First-principles data

Task: estimate the DD-PBE0 on HSE06 geometries result for the complex formed by substitutional O and substitutional Mg (OC–MgC) in carbon (C) in Fd3̄m (charge -1, spin 1/2, about Cs symmetry, nucleus: C with 4 C at 1.50 to 1.56 Å, 1.5 Å from the atom with the most spin).
Answer: isotropic ¹³C hyperfine coupling a -20.2 MHz, axial ¹³C hyperfine coupling b (A∥ = a + 2b) -0.81 MHz and net spin on the atom (in its Voronoi cell) -0.006 electrons

Q: What does r2SCAN on HSE06 geometries give for Be on C's site in 4H-SiC in P63mc (4H polytype, charge +1, spin 3/2, on the quasi-cubic site of C, about C3v symmetry, nucleus: C with 4 Si at 1.87 to 1.89 Å, 3.12 Å from the atom with the most spin, mean of 6 alike) (remark: this charge is never the stable one; in a test radical the isotropic part was over 25% off the all-electron value)?
A: The isotropic ¹³C hyperfine coupling a is 7.59 MHz and the axial ¹³C hyperfine coupling b (A∥ = a + 2b) is 2.53 MHz.